Calculated properties

formula; space group; case; method; remark; result
orthorhombic LuScS₂Br₂; Pmm2; nanosheet, 1 ML; rev-vdW-DF2; doubtful; valence band maximum below the vacuum level 6.8 eV
tetragonal Co₂Pt₂PdNi; P4mm; Ru-on-Co substitution (next to 4 Co and 8 Pt), 25% Ru doping; PBEsol; -; "N(E) within ~0.4 eV of EF 1.324 states/eV per atom; spin polarization near the Fermi level -35.97 %; total magnetic moment per cell 8.197 μ_B; maximum site-projected spin moment 1.856 μ_B"
WMoRu5Ag; Amm2; -; r2SCAN; -; calculated band gap Eg 0.0 eV
rhombohedral Ba₃LaY₃O₉; R3; -; HSE06; doubtful: the cell and its end members may not have kept one structure; excess enthalpy over a mechanical mixture of R3 Ba₃Y₄O₉ and R3 Ba₃La₄O₉ 3.457 meV per atom
tetragonal Cd₄SSeTe₂; P-4m2; neutral H interstitial, 32-atom supercell, elemental reference states; WC; doubtful: it includes the strain energy of another functional's geometry; E_form 1.3 eV
trigonal Ba₃HfFe₂O₉; P-3m1; neutral Ba vacancy (site 2 of 2), 30 atoms per supercell; PBEsol+DMFT; -; "largest paramagnetic-state d-shell local moment at long times 3.775 μ_B; max. d-shell μ_inst 3.909 μ_B"
(100)-oriented tetragonal ThRuSi₃ surface; I4mm; 4.2 Å thick; r2SCAN+SOC; -; surface formation energy 1.6 J m-2
triclinic RbCl₃; P-1; Se-on-Cl substitution (site 2 of 3), 1/18 substitution; HLE16; -; "total magnetic moment per cell 1.002 μ_B; maximum site-projected spin moment 0.588 μ_B"
V3PtS7Te; R3m; -; PBEsol; -; net magnetic moment μ 0.2 Bohr magnetons per atom
(110)-oriented tetragonal RhAu₂Zn₃ surface; P4/mmm; 8.6 Å thick; r2SCAN; -; "mean distance to the closest neighbouring atom 2.622 Å; separation of the film's two opposite outermost atomic planes 6.599 Å; closest atom–atom distance 2.536 Å"
tetragonal V₁₄MoIr; P4/mmm; -; r2SCAN; -; "lattice parameter a 5.977 Å; unit cell dimension c 5.984 Å"
MgBe2Se3; Cc; (010) surface, 17.3 Å film; revTPSS; -; calculated smallest direct gap 2.917 eV
(100)-oriented tetragonal Mg₆RhAg surface; I4/mmm; 11.4 Å thick; r2SCAN; -; surface formation energy 1.0 J m-2
Fe2IrRh6; C2/m; (100) surface, 12.4 Å film; HSEsol; -; net magnetic moment μ 1.1 Bohr magnetons per atom
monoclinic Hf₃ZrS₄Se₄; P2/m; neutral Zr self-interstitial, 24-atom supercell, elemental reference states; rVV10; doubtful; E_form -1.4 eV
Ga3AlSb4; Amm2; neutral Al vacancy, 32-atom cell; PBEsol; -; "average outward movement of the atoms coordinating the defect site -0.370 Å; displacement d_max of the most displaced host atom 0.388 Å"
Ta12Sn3Au; Fm-3; -; r2SCAN; -; calculated band gap Eg 0.0 eV
Cu4ZnCdGe2Te8; C2; -; PBEsol; -; "density 6.042 g/cm^3; mean distance to the closest neighbouring atom 2.573 Å; lattice parameter a 8.542 Å; unit cell dimension b 12.04 Å; unit cell dimension c 8.543 Å; angle between the a and c axes of the conventional cell 90.02 °"
(001)-oriented orthorhombic Cs₂IrOCl₅ surface; Cmcm; 17.3 Å thick; PBEsol; -; maximum site-projected spin moment 0.784 μ_B
chalcopyrite CuBSe₂; I-42d; Ga-on-Cu substitution, 1/8 substitution; r2SCAN; -; substitution energy E_sub 2.6 eV
rhombohedral SrMg₄AgZn₂; R-3m; -; HSE06; -; N(E) within ~0.4 eV of EF 0.361 states/eV per atom
monoclinic TiSnPt₂Se₈; Cm; nanosheet, 1 ML; HSE06+D3; -; valence band maximum below the vacuum level 5.8 eV
tetragonal LaNbPO; P4/nmm; -; HSE06; -; calculated band gap Eg 0.0 eV
monoclinic In₃Ga₃Al₂P₈; Pm; neutral P vacancy (site 5 of 8), 32 atoms per supercell; HSE06; doubtful; "total magnetic moment per cell 0.500 μ_B; maximum site-projected spin moment 0.041 μ_B"